## reaction SiHCl$_{3}$* → SiCl$_{3}$* + H* on Si-terminated CoSi$_{2}$(111) precovered with 3.4 (EtCp) per nm², 1.49 nm² cell
r²SCAN+rVV10//rev-vdW-DF2 results
remark: the same calculation in rev-vdW-DF2 missed its lab check on clean surfaces' barriers; the layer has a lower arrangement that the search missed; the barrier may be too high, as the path starts above the reactants' lowest state; the layer rearranges into a higher form than its reference, and a lower one may exist; the barrier may be too low, as DFT didn't follow the whole path
activation barrier from the adsorbed reactant: 2.32 eV
energy of the transition state relative to the gas-phase reactant: 1.88 eV

## non-crystalline In-Ga oxide of metal composition In:Ga = 3:1, O atom (bonded to 3 In and 1 Ga; 2.75 Å from the defect) at an O vacancy with one H 3.6 Å away (charge -1; as H on metal; the missing O was bonded to 3 In and 1 Ga; the metals nearest to the vacant site are Ga at 1.3 Å, In at 1.7 Å, In at 2.6 Å, In at 2.6 Å and In at 3.7 Å)
LAK on r²SCAN geometries results
remark: such values missed their lab check; a learned potential made the glass; metals trap two of the electrons, and in HSE06 such forms are almost never as stable as charge +1
quadrupole coupling C_Q of ¹⁷O: 3.18 MHz

## product complex of the gas-phase protolysis Hf(N(CH3)2)3Cp + HCl → Hf(N(CH3)2)2CpCl + HN(CH3)2, singlet
ωB97X-D3(BJ) results
H-N distance (bond that the reaction forms): 1.02 Å
H-N Mayer bond order (bond that the reaction forms): 0.94

## H abstraction from BH$_{3}$* forming BH$_{2}$* and H* on Mo(110) functionalized with 2.3 acac per nm², 1.75 nm² cell, acac: acetylacetonate
harmonic transition-state theory on rev-vdW-DF2 results
remark: this method missed its lab check on clean surfaces' barriers; the layer has a lower arrangement that the search missed; the barrier may be too high, as the path starts above the reactants' lowest state
log10 of the forward rate constant in s⁻¹ (200 °C): 9.1
log10 of the forward rate constant in s⁻¹ (300 °C): 9.9
log10 of the forward rate constant in s⁻¹ (400 °C): 10.5

## HCHO(ad) → CH$_{2}$(ad) + O(ad) on Cp/Ru(0001) (Cp precoverage 1.9 × 10¹⁴ cm⁻²), 1.59 nm² cell
harmonic transition-state theory on RPBE//rev-vdW-DF2 results
remark: any barrier to entering the layer is left out
log10 of the reaction probability per collision from the gas (300 °C, if the layer doesn't block it): -7.4

## MFM capacitor at V = 0 (film: Pca21 Hf$_{0.5}$Zr$_{0.5}$O$_{2}$ (001), both electrodes: IrO$_{2}$ (100) with O termination), 6 cation planes thick, ordered alloy, rutile IrO2 strained to fit the film, abrupt single-domain model, polarization counted from cubic fluorite, polarity named as it started, at the interface that the polarization points away from
r²SCAN+rVV10 results
remark: not checked against measurements; the film distorted out of its phase; the film reconstructed here
areal density of contacts from the film's O to the electrode's Ir: 7.6 per nm²
shortest length of contacts from the film's O to the electrode's Ir: 1.89 Å
mean length of contacts from the film's O to the electrode's Ir: 1.97 Å
areal density of contacts from the film's Hf to the electrode's O: 6.3 per nm²
shortest length of contacts from the film's Hf to the electrode's O: 2.12 Å
mean length of contacts from the film's Hf to the electrode's O: 2.32 Å

## amorphous HfO$_{2}$ surface bearing 6.7 OH groups per nm², reaction O-AlMe2* + H2O → O-AlMe(OH)* + CH4 (co-reactant's ligand exchange; following O-H* + AlMe3 → O-AlMe2* + CH4; the grafted Al is bonded to one O and one OH of the surface), 1.19 nm² cell
transition-state theory on rev-vdW-DF2//r²SCAN+rVV10 results
remark: r2SCAN+rVV10 missed its lab check on barriers; a higher saddle may lie on the way; one patch of a glass that a learned potential made; the barrier may be largely the molecule's release from another site
log10 of the rate constant of crossing the barrier in s⁻¹ (from the adsorbed state, 300 °C): 6.0
log10 of the rate constant of crossing the barrier in s⁻¹ (from the adsorbed state, 400 °C): 7.0

## aqueous scission of the Si-Si bond in Si(OH)$_{2}$-Si by water, assisted by NH$_{3}$, on the edge of a 10-atom silicon cage terminated with H, a cluster model of Si (100), 3 further explicit waters, etchant at 1 mol/L, associative path
ωB97M-V/C-PCM//B3LYP-D4 results
remark: this method missed its lab check
Gibbs energy of the reactant complex relative to the separated reactants (25 °C): 15.8 kJ/mol
Gibbs energy of the first transition state relative to the separated reactants (Si-O forms and H transfer, 25 °C): 53.6 kJ/mol
Gibbs energy of the first intermediate relative to the separated reactants (adduct, 25 °C): 33.6 kJ/mol
Gibbs energy of the second transition state relative to the separated reactants (Si-Si breaks, 25 °C): 42.1 kJ/mol
Gibbs energy of the second intermediate relative to the separated reactants (with the bond broken and a new group on the center, 25 °C): 7.9 kJ/mol
Gibbs energy of the third transition state relative to the separated reactants (H transfer, 25 °C): 24.5 kJ/mol

## Ir(CH$_{2}$CHCH$_{2}$)$_{3}$ adsorbed on Ir(211) with a precoverage of 7.7 NH nm⁻², 1.82 nm² cell
optB88-vdW//rev-vdW-DF2 results
remark: the same calculation in rev-vdW-DF2 missed its lab check on clean surfaces
adsorption energy (negative if bound): -1.73 eV
change in adsorption energy from the clean surface (positive if weaker): 3.60 eV

## α-cristobalite SiO2(101) with 4.9 single silanols per nm², reaction O-SiH2(NEt2)* + NH2 → O-SiH2(NEtCHMe)* + NH3 (hydrogen abstraction by a radical; following O-H* + SiH2(NEt2)2 → O-SiH2(NEt2)* + HNEt2; the grafted Si is bonded to one O of the surface), 1.63 nm² cell
HSE06-D3(BJ)//r²SCAN+rVV10 with a CCSD(T) cluster correction results
remark: not checked against measurements; depends by tenths of an eV on whether the radical is hydrogen-bonded; depends on whether the radical takes a hydrogen bond
activation barrier (from the adsorbed state): 0.68 eV

## rutile GeO$_{2}$ (P4$_{2}$/mnm), substitutional scandium on the germanium site, charge 0, spin 1/2, about Cs symmetry, nucleus: O with 3 Ge at 1.87 to 1.92 Å, 2.55 Å from the atom with the most spin, mean of 2 alike
DD-PBE0 on HSE06 geometries results
isotropic ¹⁷O hyperfine coupling a: -3.37 MHz
axial ¹⁷O hyperfine coupling b (A∥ = a + 2b): -6.39 MHz
quadrupole coupling eQVzz/h of ¹⁷O: 7.42 MHz
net spin on the atom (in its Voronoi cell): 0.032 electrons

## cubic Y$_{2}$O$_{3}$, complex of interstitial hydrogen and substitutional calcium on the yttrium site, charge 0, C1 symmetry, local vibrational mode: the highest of 3, mainly a stretch of O-H
r2SCAN results
remark: the neighbours' giving way would lower it by roughly 3%
anharmonic fundamental wavenumber (along this mode alone): 3212 cm-1
anharmonic first-overtone wavenumber: 6198 cm-1
anharmonic fundamental wavenumber (with D in place of H): 2383 cm-1
anharmonic H/D wavenumber ratio: 1.348
anharmonic change of the wavenumber (from the harmonic one): -6.3 %